Compound  Symmetry  System  Method  Remark  Result  experiment
LaSi$_{2}$TaO$_{8}$ (100) surface  I-4m2  6.9 Å film  PBEsol  -  calculated band gap 3.18 eV  -
SnGe$_{6}$Pb  P3m1  Bi dopant on a Ge site (site 4 of 6), 1 in 24  PW91  -  density of states within about 0.4 eV of the Fermi level 0.182 states/eV per atom  -
SnTiO$_{4}$  Cmmm  Zr dopant on a Ti site, 1 in 4  PBEsol  -  calculated widest gap near the Fermi level 1.838 eV; calculated gap between filled and empty levels 1.838 eV  -
Mo$_{3}$WS$_{7}$Te  P3m1  -  PBE+D3(BJ)  -  lattice constant a 3.190 Å; lattice constant c 24.62 Å  -
NbTaTiC$_{3}$  Cm  under +0.75% of biaxial strain in the (10-10) plane  PBE  -  density of states within about 0.4 eV of the Fermi level 0.312 states/eV per atom  -
HfSnGe$_{2}$  R3m  Al dopant on a Hf site, 1 in 7  PBE  -  substitution energy -0.28 eV  -
RuAl$_{2}$ (110) surface  Fm-3m  10.2 Å film  revPBE  -  density of states within about 0.2 eV of the Fermi level 0.452 states/eV per atom  -
SbAs (11-20) surface  R3m  8.1 Å film  PBE  doubtful  density of states within about 0.2 eV of the Fermi level 0.096 states/eV per atom  -
TiSeTe  P3m1  sheet, 2 layers  PBE+D3(BJ)  -  mean distance to the nearest neighbour 2.609 Å; height between the outermost atoms 9.575 Å; mean spacing of the layers 6.260 Å  -
As$_{4}$S$_{3}$Se$_{3}$  Cm  two-dimensional structure, 1 layer  PBE+D3(BJ)  -  cleavage energy 0.47 J/m2  -
Zr$_{2}$N$_{2}$ClBr  R3m  -  LDA  without LO-TO splitting  highest zone-center phonon 619 cm-1  -
InSbSe3  -  neutral Sb-on-In antisite in a sheet, 20-atom cell  LDA  doubtful  work function 5.60 eV  -
TaTiSi$_{4}$ (010) surface  Amm2  7.1 Å film  PBEsol  -  work function 4.70 eV  -
SiC  Cmc2$_{1}$  In dopant on a Si site (site 2 of 2), under +2% of biaxial strain in the (11-20) plane, 25% In  PBE  doubtful  calculated widest gap near the Fermi level 0.605 eV  undoped SiC (α (hexagonal), P63mc): band gap = 3.0 eV
Co$_{5}$Fe$_{2}$ (100) surface  C2/m  11.8 Å film  LDA  -  density of states within about 0.2 eV of the Fermi level 1.214 states/eV per atom; spin polarisation near the Fermi level -71.91 %; largest spin moment on one atom 2.950 μB  -
Zr$_{2}$Ge$_{2}$PCl  P4mm  -  AM05  doubtful  density of states within about 0.4 eV of the Fermi level 0.232 states/eV per atom  -
CoFe$_{4}$ (110) surface  I4/m  13.3 Å film  PET-OMat-S (machine-learned potential)  -  surface energy 2.58 J/m2  -
Sn$_{2}$CuPd  R3  -  PET-MAD-S 1.6 (machine-learned potential)  -  shear modulus (Hill average) 24.03 GPa; Young's modulus (Hill average) 66.20 GPa; elastic constant C11 110.7 GPa; elastic constant C12 93.20 GPa; elastic constant C13 63.53 GPa; elastic constant C33 148.3 GPa  -
NiIr$_{2}$Si$_{6}$  C2/m  neutral Ni-on-Si antisite (next to 2 Ir, 2 Ni and 6 Si), 36-atom cell, from the pure elements  r²SCAN  doubtful: it includes the strain energy of another functional's geometry  formation energy 1.07 eV  -
LuLi$_{2}$Cl$_{5}$ (100) surface  I4/m  12.1 Å film  RPBE  -  ionization potential 7.03 eV  -
AuPS$_{4}$ (100) surface  I-4  13.1 Å film  r²SCAN  -  calculated band gap 0.67 eV  -
Al$_{6}$MoTi  C2/m  neutral Al vacancy (next to 8 Al, 2 Mo and 2 Ti), 24-atom cell  RPBE+U  -  density of states within about 0.4 eV of the Fermi level 0.365 states/eV per atom  -
GeSi$_{5}$N$_{8}$  I-4  S dopant on a N site (next to 1 Ge and 2 Si), 1 in 16  PBEsol  -  lattice constant a 6.564 Å; lattice constant c 6.723 Å; mean distance from the doped site to its 3 nearest neighbours 2.198 Å; change in volume per atom 4.698 %  -
Pd$_{2}$Se$_{3}$S  P2$_{1}$  Bi dopant on a Se site (site 3 of 3), 8.33% Bi  r²SCAN  -  density of states within about 0.4 eV of the Fermi level 0.543 states/eV per atom  -
Ga$_{3}$NPAs  P3m1  Sn dopant on an As site, 1 in 4  vdW-DF-cx  doubtful: it includes the strain energy of another functional's geometry  substitution energy 1.45 eV  -
TaLi$_{2}$SbO$_{6}$ (11-20) surface  R-3  7.8 Å film  PW91  doubtful: it includes the strain energy of another functional's geometry  surface energy 1.35 J/m2  -
Tl3Ga3Se5Te  Cm  -  SevenNet-0+D3(BJ) (machine-learned potential)  -  volume 28.6 Å³/atom  -
MoNbSe$_{2}$Te$_{2}$  P-6m2  Ta dopant on a Nb site, 1 in 4  rVV10  -  substitution energy 0.17 eV  -
Cu$_{3}$AgO$_{2}$  -  (0001)-oriented film, about 12 Å thick (on the ordered crystal's own axes)  HSEsol  -  ionization potential 6.31 eV  -
AgCu5Sn2  Pmm2  Cd substituting for Sn (site 1 of 2), 25% Cd  AM05  -  density of states within about 0.4 eV of the Fermi level 0.288 states/eV per atom  -
AlP  -  (110)-oriented film, about 8 Å thick, with Sb for the outermost P  PBE  -  ionization potential 4.35 eV  -
B2 GaCo (110) surface  Pm-3m  8.1 Å film  MS2  -  work function 4.90 eV  -